Simulation summary

Crystal	Space group	Functional	V/N [Å³ per atom]
Sr3Ga4Ge2	#12	r²SCAN	25.1
C10H8N8	#2	r2SCAN+rVV10	9.2
Ca6Al2NF	#225	r²SCAN	23.6
Ni7Ga	P-6m2	r²SCAN	10.8
CePuAl4	F-43m	r²SCAN	20.4
Y2TaRu5Si2	#127	r²SCAN	16.1
La3ZnSi3	#44	r²SCAN	24.5
CaZn7Al5	#44	r²SCAN	16.5
Mg2PdCuGa4	Amm2	r²SCAN	16.4
HgSiSe2	#140	r2SCAN+rVV10	28.6
Ca2MgZn	P4/mmm	r²SCAN	27.7
SrAu4Ga8Si	#99	r²SCAN	19.4